DFT results

* Al$_4$AsSb$_3$ [P$\bar{4}$3m], substitutional Sn on the As site, chemically ordered alloy: HSE06 (remark: spin-orbit coupling matters here, and is left out; not checked against measurements) (0/-1) charge transition level above the VBM 0.29 eV, (0/-1) charge transition level below the CBM 1.14 eV
* β-Ga$_2$O$_3$, vacancy on the Ga sublattice adjacent to substitutional Ca on the Ga site, on a 4-coordinated Ga (⟨Ga–O⟩ = 1.84 Å) and a 6-coordinated Ga (⟨Ga–O⟩ = 2.00 Å), M = 2 μB (q = +2) and 1 μB (q = +1), metastable structure at q = +2, +1: r2SCAN (remark: one charge is never the lowest (negative U); the same atoms are lower as another defect; may be a broken-symmetry spin state; one charge would lose its carrier to a band; this method missed its lab check) (+2/+1) charge transition level above the VBM -0.35 eV, (+2/+1) charge transition level below the CBM 3.37 eV
* c-Si, C in an interstitial position adjacent to N on a lattice site, spin magnetic moments of 0 and 1 μB in charge states +1 and 0, respectively: HSE06 (+1/0) charge transition level above the VBM 0.44 eV, (+1/0) charge transition level below the CBM 0.70 eV
* alpha-O$_2$Te [P4$_1$2$_1$2], substitutional Ag on the Te site: r²SCAN with HSE06 band edges (remark: less sure for a partly filled d or f shell; the host's gap may be too narrow) (+1/-1) charge transition level above the VBM 1.20 eV, (+1/-1) charge transition level below the CBM 2.96 eV, (-1/-2) charge transition level above the VBM 1.50 eV, (-1/-2) charge transition level below the CBM 2.66 eV, (-2/-3) charge transition level above the VBM 2.13 eV, (-2/-3) charge transition level below the CBM 2.04 eV